First-principles data

compound, case, method, remark, result
a-In–Ga–Zn–O with cation ratio In:Ga:Zn = 3:1:1, "In atom (bonded to 6 O at 2.08 to 2.39 Å), quenched, defect-free, sample ID 8", r2SCAN with semicore states, "such values missed their lab check, which had only other elements; a learned potential made the glass", ¹¹⁵In NQCC (C_Q) -234 MHz
amorphous In-Ga-Zn oxide (In:Ga:Zn = 5:1:3), "In atom (bonded to 5 O; 2.58 Å from the defect) at interstitial H (charge +1; as a hydroxyl; nearest metals In at 2.6 Å, In at 2.6 Å, In at 2.7 Å, In at 2.7 Å and In at 2.8 Å)", r²SCAN, "such values missed their lab check, which had only other elements; a learned potential made the glass", ¹¹⁵In NQCC (C_Q) 156 MHz; electric-field-gradient (EFG) asymmetry η 0.29
amorphous In-Ga oxide (In:Ga = 2:1), "In atom (bonded to 5 O; 3.85 Å from the defect) at an O vacancy (charge +2; the missing O was bonded to 1 In and 2 Ga; nearest metals Ga at 2.6 Å, In at 2.7 Å, In at 2.9 Å, Ga at 2.9 Å and Ga at 3.5 Å)", HSE06 on r2SCAN geometries, "such values missed their lab check, which had only other elements; a learned potential made the glass; includes a lasting rearrangement of the glass", ¹¹⁵In NQCC (C_Q) 118 MHz
a-In–Ga–Zn–O with cation ratio In:Ga:Zn = 4:1:1, "In atom (bonded to 5 O at 2.06 to 2.28 Å), quenched, defect-free, sample ID 7", r2SCAN with semicore states, "such values missed their lab check, which had only other elements; a learned potential made the glass", ¹¹⁵In NQCC (C_Q) -81 MHz
In2O3 in the amorphous phase, "In atom (bonded to 4 O at 1.99 to 2.15 Å), quenched, defect-free, sample ID 7", LAK on r2SCAN geometries, "such values missed their lab check, which had only other elements; a learned potential made the glass", ¹¹⁵In NQCC (C_Q) 295 MHz
a-In–Ga–Zn–O with cation ratio In:Ga:Zn = 3:2:1, "In atom (bonded to 5 O; 3.75 Å from the defect) at an O vacancy holding one H (charge +1; as H on metal; the missing O was bonded to 4 In; nearest metals In at 2.0 Å, In at 2.2 Å, In at 2.2 Å, In at 2.3 Å and Ga at 3.3 Å)", LAK on r2SCAN geometries, "such values missed their lab check, which had only other elements; a learned potential made the glass", ¹¹⁵In NQCC (C_Q) 250 MHz
amorphous In-Zn oxide (In:Zn = 5:1), "In atom (bonded to 5 O; 2.61 Å from the defect) at interstitial H (charge -1; as a hydroxyl; nearest metals In at 2.5 Å, In at 2.5 Å, In at 2.6 Å, In at 2.9 Å and In at 2.9 Å)", HSE06 on r2SCAN geometries, "such values missed their lab check, which had only other elements; a learned potential made the glass; the structure isn't a minimum in HSE06; it may ionize in a larger cell; metals trap two of the electrons, and in HSE06 such forms are almost never as stable as charge +1; includes a lasting rearrangement of the glass", ¹¹⁵In NQCC (C_Q) -393 MHz
amorphous InGaO_x (In/Ga = 1/1), "In atom (bonded to 6 O; 3.47 Å from the defect) at an O vacancy holding one H (charge -1; as H on metal; the missing O was bonded to 2 In and 1 Ga; nearest metals Ga at 1.9 Å, In at 2.3 Å, In at 2.5 Å, In at 3.6 Å and Ga at 3.7 Å)", r²SCAN, "such values missed their lab check, which had only other elements; a learned potential made the glass; it may ionize in a larger cell; metals trap two of the electrons, and in HSE06 such forms are almost never as stable as charge +1", ¹¹⁵In NQCC (C_Q) 189 MHz; electric-field-gradient (EFG) asymmetry η 0.64
amorphous InGaO_x (In/Ga = 3/1), "In atom (bonded to 5 O; to 6 O without the defect; 2.76 Å from the defect) at interstitial H (charge +1; as a hydroxyl; nearest metals In at 2.7 Å, In at 2.7 Å, In at 2.8 Å, In at 2.9 Å and In at 3.0 Å)", HSE06 on r2SCAN geometries, "such values missed their lab check, which had only other elements; a learned potential made the glass; includes a lasting rearrangement of the glass; the sign means little, as η is near 1", ¹¹⁵In NQCC (C_Q) -238 MHz
amorphous In-Zn oxide (In:Zn = 2:1), "In atom (bonded to 4 O and 1 H; to 5 O without the defect; 2.03 Å from the defect) at an O vacancy holding one H (charge +1; as H on metal; the missing O was bonded to 3 In and 1 Zn; nearest metals In at 2.1 Å, Zn at 2.4 Å, In at 2.6 Å, In at 2.7 Å and In at 3.0 Å)", r²SCAN, "such values missed their lab check, which had only other elements; a learned potential made the glass; includes a lasting rearrangement of the glass", ¹¹⁵In NQCC (C_Q) -164 MHz; electric-field-gradient (EFG) asymmetry η 0.21
amorphous InGaO_x (In/Ga = 1/2), "In atom (bonded to 5 O; to 6 O without the defect; 3.90 Å from the defect) at interstitial H (charge -1; as H on metal; nearest metals Ga at 1.5 Å, Ga at 2.8 Å, Ga at 3.0 Å, Ga at 3.3 Å and In at 3.4 Å)", LAK on r2SCAN geometries, "such values missed their lab check, which had only other elements; a learned potential made the glass; usually not the lowest form at this charge", ¹¹⁵In NQCC (C_Q) 296 MHz
a-In–Ga–Zn–O with cation ratio In:Ga:Zn = 2:1:2, "In atom (bonded to 5 O; to 6 O without the defect; 2.71 Å from the defect) at an O vacancy (charge +2; the missing O was bonded to 2 In, 1 Ga and 1 Zn; nearest metals Ga at 2.1 Å, Zn at 2.4 Å, In at 2.4 Å, In at 2.7 Å and Ga at 3.0 Å)", LAK on r2SCAN geometries, "such values missed their lab check, which had only other elements; a learned potential made the glass; includes a lasting rearrangement of the glass", ¹¹⁵In NQCC (C_Q) -210 MHz
amorphous In-Ga-Zn oxide (In:Ga:Zn = 4:2:3), "In atom (bonded to 6 O; 3.81 Å from the defect) at interstitial H (charge -1; as H on metal; nearest metals Zn at 1.6 Å, In at 2.0 Å, Zn at 2.7 Å, Zn at 2.8 Å and Zn at 3.1 Å)", HSE06 on r2SCAN geometries, "such values missed their lab check, which had only other elements; a learned potential made the glass; usually not the lowest form at this charge; includes a lasting rearrangement of the glass", ¹¹⁵In NQCC (C_Q) 123 MHz
amorphous InZnO_x (In/Zn = 1/2), "In atom (bonded to 6 O; 3.56 Å from the defect) at an O vacancy holding one H (charge -1; as H on metal; the missing O was bonded to 4 Zn; nearest metals Zn at 1.7 Å, Zn at 1.7 Å, Zn at 1.9 Å, Zn at 2.3 Å and Zn at 3.2 Å)", HSE06 on r2SCAN geometries, "such values missed their lab check, which had only other elements; a learned potential made the glass; it may ionize in a larger cell; metals trap two of the electrons, and in HSE06 such forms are almost never as stable as charge +1", ¹¹⁵In NQCC (C_Q) 281 MHz
a-In–Ga–Zn–O with cation ratio In:Ga:Zn = 5:1:6, "In atom (bonded to 4 O and 1 H; to 6 O without the defect; 2.05 Å from the defect) at an O vacancy holding one H (charge -1; as H on metal; the missing O was bonded to 4 In; nearest metals In at 1.5 Å, In at 2.1 Å, In at 2.2 Å, In at 2.5 Å and Zn at 3.7 Å)", LAK on r2SCAN geometries, "such values missed their lab check, which had only other elements; a learned potential made the glass; it may ionize in a larger cell; metals trap two of the electrons, and in HSE06 such forms are almost never as stable as charge +1", ¹¹⁵In NQCC (C_Q) 293 MHz